{"compound": "calcium- and silicon-codoped wurtzite AlN, with 8.33% and 8.33% of cation sites occupied, respectively", "system": "(0001) growth plane, -3% biaxial strain, disorder represented by a single quasi-random Al40Ca4Si4N48 supercell", "method": "PBEsol", "remark": "not checked against measurements", "static permittivity perpendicular to c (at fixed strain)": 8.52, "static permittivity along c (at fixed strain)": 10.23}
{"compound": "wurtzite GaN with Zn on 4.17% of the cation sites and Hf on 4.17% of the cation sites", "system": "stress-free, one quasi-random Ga44Zn2Hf2N48 cell", "method": "r²SCAN+rVV10", "remark": "not checked against measurements", "static permittivity perpendicular to c (at fixed strain)": 9.80, "static permittivity along c (at fixed strain)": 11.01}
{"compound": "Sc-doped wurtzite AlN with Sc on 25% of cation sites", "system": "(0001) growth plane, +2% biaxial strain, disorder represented by a single quasi-random Al36Sc12N48 supercell", "method": "r²SCAN+rVV10", "remark": "not checked against measurements", "static permittivity perpendicular to c (at fixed strain)": 9.35, "static permittivity along c (at fixed strain)": 13.39}
{"compound": "boron- and yttrium-codoped wurtzite AlN, with 8.33% and 8.33% of cation sites occupied, respectively", "system": "fully relaxed, single Al40B4Y4N48 SQS", "method": "PBEsol", "static permittivity perpendicular to c (at fixed strain)": 10.32, "static permittivity along c (at fixed strain)": 11.60}
{"compound": "magnesium- and silicon-codoped wurtzite AlN, with 8.33% and 8.33% of cation sites occupied, respectively", "system": "fully relaxed, single Al40Mg4Si4N48 SQS", "method": "HSE06", "static permittivity perpendicular to c (at fixed strain)": 7.91, "static permittivity along c (at fixed strain)": 9.31}
{"compound": "Y-doped wurtzite GaN with Y on 8.33% of cation sites", "system": "(0001) growth plane, +3% biaxial strain, disorder represented by a single quasi-random Ga44Y4N48 supercell", "method": "r²SCAN+rVV10", "remark": "not checked against measurements", "static permittivity perpendicular to c (at fixed strain)": 11.18, "static permittivity along c (at fixed strain)": 12.24}
{"compound": "Gd-doped wurtzite GaN with Gd on 8.33% of cation sites", "system": "fully relaxed, single Ga44Gd4N48 SQS", "method": "LDA", "remark": "not checked against measurements", "static permittivity perpendicular to c (at fixed strain)": 10.41, "static permittivity along c (at fixed strain)": 11.83}
{"compound": "Sc-doped wurtzite AlN with Sc on 29.2% of cation sites", "system": "fully relaxed, single Al34Sc14N48 SQS", "method": "r²SCAN+rVV10", "static permittivity perpendicular to c (at fixed strain)": 9.24, "static permittivity along c (at fixed strain)": 12.30}